Computed values

Rh (space group Fm-3m), freestanding 3.08-nm-thick (111)-oriented thin film, 14 atomic layers thick, top surface covered by an ordered hydrogen overlayer at 8 atoms nm⁻², T = 300 K, current ∥ [10-1] | PBEsol on rescaled r2SCAN geometries (remark: not checked against measurements; functionals differ widely on its moments) | Sharvin conductance per width GSh/W at a Fermi-level offset of -0.2 eV: 68.8 G₀/nm | Sharvin conductance per width GSh/W at a Fermi-level offset of -0.1 eV: 68.2 G₀/nm | Sharvin conductance per width GSh/W at a Fermi-level offset of +0.1 eV: 66.0 G₀/nm | Sharvin conductance per width GSh/W at a Fermi-level offset of +0.2 eV: 67.3 G₀/nm
amorphous In-Ga-Zn oxide (In:Ga:Zn = 3:1:1), O atom (bonded to 2 In and 1 Ga; to 1 In and 1 Ga without the defect; 3.54 Å from the defect) at an O vacancy holding two H (charge 0; as two H on metals; the missing O was bonded to 1 In and 2 Ga; nearest metals Ga at 2.0 Å, Ga at 2.2 Å, In at 2.7 Å, In at 3.4 Å and In at 3.6 Å) | r2SCAN (remark: not checked against measurements; a learned potential made the glass; with the core hole its sign may differ) | initial-state O 1s binding energy relative to the average for oxygen in the defect-free film: -0.19 eV | initial-state oxygen 1s core-electron binding energy minus that of the same atom without the defect: 0.58 eV
α-cristobalite SiO2(101) with a surface F concentration of 4.9 × 10¹⁴ atoms/cm², etch step (*O)SiF3 + CF3(g) → *O• + SiF3(CF3)(g) (CF3• breaking the last Si-O back bond, from the Si side; once the site has reacted with 2 HF), simulation cell of 1.63 nm² | r2SCAN+rVV10 (remark: not checked against measurements) | pre-reaction adsorption energy (negative = favorable): -0.18 eV | net energy change from isolated reactants to isolated products: 2.65 eV | reaction energy before product desorption (relative to isolated reactants): 2.21 eV | desorption energy E_des of the volatile product: 0.44 eV
amorphous In-Zn oxide (In:Zn = 2:1), O atom (of a hydroxyl; neighbours Zn at 2.08 Å (which has 5 O), In at 2.17 Å (6 O), In at 2.32 Å (6 O); H at 0.981 Å; 0.98 Å from the defect) at interstitial H (charge -1; as a hydroxyl; nearest metals In at 2.2 Å, In at 2.5 Å, Zn at 2.5 Å, In at 2.9 Å and Zn at 3.2 Å) | HSE06 ΔSCF on r2SCAN geometries (remark: a learned potential made the glass; it may ionize in a larger cell; metals trap two of the electrons, and in HSE06 such forms are almost never as stable as charge +1; without the cell's charged background, about 0.2 eV higher per unit of positive charge) | ΔBE(O 1s) relative to the O mean in the defect-free film: 1.07 eV
2H-MoS2 (space group P63/mmc) with V replacing 3.12% of the Mo atoms (5.8×10²⁰ cm⁻³), layered bulk crystal, periodic neutral dopants, pristine r2SCAN+rVV10 cell, no SOC | TASK on r2SCAN+rVV10 geometries (remark: not checked against measurements) | valence band maximum relative to the Fermi level: 0.301 eV | εc − εF: 1.477 eV
amorphous In-Ga mixed oxide with a molar In-to-Ga ratio of 1:1, O atom (bonded to 2 In and 1 Ga; 2.60 Å from the defect) at interstitial H (charge -1; as H on metal; nearest metals Ga at 1.5 Å, In at 2.3 Å, Ga at 3.2 Å, In at 3.3 Å and Ga at 3.3 Å) | r2SCAN (remark: such values missed their lab check; a learned potential made the glass; usually not the lowest form at this charge) | ¹⁷O quadrupole coupling constant (C_Q): 5.90 MHz | EFG tensor asymmetry: 0.49
SiHF3* dissociation to SiF3* + H* over Si-terminated HfSi(210) (lattice constants b < c < a) | harmonic transition-state theory on RPBE//rev-vdW-DF2 | log10 of the forward rate coefficient in s⁻¹ at 200 °C: 12.5 | log10 of the forward rate coefficient in s⁻¹ at 300 °C: 12.6 | log10 of the forward rate coefficient in s⁻¹ at 400 °C: 12.8 | log10 of the reverse rate constant in s⁻¹ at 300 °C, per site at unit coverages: 12.3 | log10 of the probability of reaction per surface impingement from the gas at 300 °C: -1.7
ScAl (space group Pm-3m), La migration by the vacancy mechanism, starting from La on Al's site and a vacancy of Al, whose lowest pair has La moved to Sc's site | optB86b-vdW on r2SCAN geometries (remark: the same calculation in r2SCAN missed its lab check; the whole cell distorts, so it may depend on the cell's size; may not be converged with the cell's size; an upper bound) | activation energy of diffusion at a fixed vacancy concentration: 1.84 eV
elementary step CH3I* → CH3* + I* on the Al/Cu-terminated θ-CuAl2(101) surface | r2SCAN+rVV10//rev-vdW-DF2 (remark: not checked against measurements) | reaction energy relative to isolated adsorbed species, without coadsorbate interactions: -2.06 eV
amorphous In-Zn oxide (In:Zn = 5:1), O atom (of a hydroxyl; neighbours Zn at 1.98 Å (which has 4 O), Zn at 2.12 Å (5 O), In at 2.21 Å (6 O); H at 1.026 Å; 1.03 Å from the defect) at interstitial H (charge +1; as a hydroxyl; nearest metals Zn at 2.5 Å, Zn at 2.5 Å, In at 2.7 Å, In at 2.7 Å and In at 2.8 Å) | r2SCAN (remark: not checked against measurements; a learned potential made the glass; without the cell's charged background, about 0.2 eV higher per unit of positive charge; with the core hole its sign may differ) | initial-state O 1s binding energy relative to the average for oxygen in the defect-free film: 0.59 eV | initial-state oxygen 1s core-electron binding energy minus that of the same atom without the defect: 0.83 eV
interstitial Ru in amorphous CaMgSi2O6, charge +2, Fermi level at the gap centre, ⟨lowest-energy site⟩ averaged over the simulation cells | HSE06 on r2SCAN geometries (remark: not checked against measurements; a learned potential made the glass) | dissolution energy with respect to a free Ru atom: -3.19 eV
the reaction Ru(C2H5)Cp(CO)2* → Ru(C2H4)Cp(CO)2* + H* on Ru(10-15) precovered with 8.9 NH per nm², 1.69 nm² cell | rev-vdW-DF2 (remark: this method missed its lab check on clean surfaces' barriers; it binds differently on the clean surface) | ΔETS relative to the clean surface (gas-phase reference for both): 1.45 eV
rhombohedral BaTiO3, In_{Ti}, using elemental reference phases for the atomic chemical potentials | r2SCAN with HSE06 band edges (remark: not checked against measurements) | defect formation energy E^f for a mid-gap Fermi level: 5.46 eV | defect charge state q (EF at midgap): -1 e
a Ga dangling bond (backed by three As) near the interface of Al2O3 on In0.5Ga0.5As(110), 1.2 Å into the In0.5Ga0.5As from interface 1, the upper (110) face of In0.5Ga0.5As against Al2O3, total charge +1, reaction: Ga-H + H on an anion → bare Ga + H2 | r2SCAN + harmonic transition-state theory (remark: one path at one site in one model; an end point may not be fully relaxed; the products have a lower arrangement; only H's modes are counted, with one too many at the saddle; no tunnelling; not checked against measurements) | deuterium kinetic isotope effect (kH/kD) for the backward reaction at 125 °C: 1.7 | deuterium kinetic isotope effect (kH/kD) for the backward reaction at 400 °C: 1.5
near-interface O interstitial in the m-ZrO2(001)/a-SiO2 stack, 3.6 Å into the monoclinic ZrO2 from interface 1, bonded to 1 O + 3 Zr at charge +2, bonded to 3 Zr at charge -2 | r2SCAN (remark: one site in one model; a metastable level in HSE06; includes a wider rearrangement of the stack; the defect moves or rebonds away from this site; its depth differs with its charge; the same calculation in HSE06 missed its lab check) | defect level (-1/-2) measured from the valence band edge of monoclinic ZrO2: 0.15 eV
clean W(110), band of the bend of CH bonded to two C and three W (mixed with the skeletal bend at CH bonded to two C and three W; bend of CH bonded to two C and two W; the 3rd highest in wavenumber of 3 such; one mode per cell) at the reacting site after the step RuCp2 → Ru(C5H5)* + C5H5*, in-plane cell area of 1.1 nm² | r2SCAN+rVV10 (remark: not checked against measurements; the product may have lower forms) | out-of-plane IR intensity per cell: 1.2 km/mol
the aqueous cleavage of the Ge-H bond of GeH2(GeH3)-H (a cluster model of germanium) by HF2⁻ with NH4⁺, 3 further explicit waters, etchant at 1 mol/L, its parts already together, direct path with no adduct | LC-ωPBE-D3(BJ)/SMD//B3LYP-D4 (remark: this method missed its lab check; the change with temperature is unreliable; ωB97M-V's barriers for Ge and SiGe are far above those from measured etch rates) | log10 of the pseudo-first-order Eyring rate constant per bond in s⁻¹ at 80 °C and 1 mol/L preassociated etchant: -7.8
Ta at an Ru site in a-Ru80P20, average over sites | r2SCAN (remark: this method missed its lab check; a learned potential made the glass; sites were chosen for an easy hop of the host's atom) | vacancy-hop activation energy relative to Ru self-diffusion (migration barrier difference minus binding energy): -0.56 eV
clean (10-10)-oriented GaN surface, surface N atom (bonded to 3 Ga, and to O of the adsorbate; 0.2 Å below the adsorbate-free surface's top heavy atom) beside adsorbed atomic O, surface coverage 1.01 nm⁻² | r2SCAN on r2SCAN+rVV10 geometries | ground-state partial charge on N from Bader analysis: -1.01 e | Bader charge on N in the core-hole state, including the charge of the hole: -0.88 e
Cu3Al (space group Pmmn), freestanding 0.64-nm-thick (010)-oriented thin film, a shorter than b, 5 atomic layers, Al/Cu-terminated on both faces | r2SCAN | relaxed interlayer spacing d_1,2 (layers numbered from the top): 1.174 Å | relaxed interlayer spacing d_2,3 (layers numbered from the top): 1.357 Å | relaxed interlayer spacing d_3,4 (layers numbered from the top): 1.357 Å
amorphous Ga-Zn mixed oxide with a molar Ga-to-Zn ratio of 1:2, Ga atom (bonded to 4 O at 1.85 to 1.88 Å), defect-free, melt-quenched sample 7 | r2SCAN (remark: such values missed their lab check; a learned potential made the glass) | ⁷¹Ga quadrupolar coupling constant C_Q: 11.3 MHz | EFG tensor asymmetry: 0.60
non-crystalline ZnSnO3, one Ne atom, min.-energy site, 1 cell, d(center–nearest atom) = 2.44 Å in pristine glass, min. contact d(Ne···O) = 2.53 Å | PBE0-D3(BJ) on r2SCAN+rVV10 geometries (remark: not checked against measurements; a learned potential made the glass; the energy may include a settling of the glass) | ΔE_sol (free gas → dissolved state, negative if exothermic): 0.48 eV
H-transfer step from adsorbed NH2NH to the Ir(100) surface, NH2NH* → NHNH* + H* | r2SCAN+rVV10//rev-vdW-DF2 (remark: not checked against measurements) | reaction energy relative to isolated adsorbed species, without coadsorbate interactions: -0.95 eV
reaction NiCp2* → Ni(Cp)* + (Cp)* on Ni/Si-terminated NiSi(111) precovered with 5.2 Cl per nm², in-plane cell area 1.54 nm² | harmonic transition-state theory on optB88-vdW//rev-vdW-DF2 (remark: the same calculation in rev-vdW-DF2 missed its lab check on clean surfaces' barriers; the layer rearranges into a higher form than its reference, and a lower one may exist; the search may have missed a lower arrangement of the layer; any barrier to entering the layer is left out; DFT didn't follow the whole path; may be too fast, as any rise to the separated fragments isn't counted) | log10 of the reactive sticking probability at 300 °C, assuming no blocking by the layer: -8.4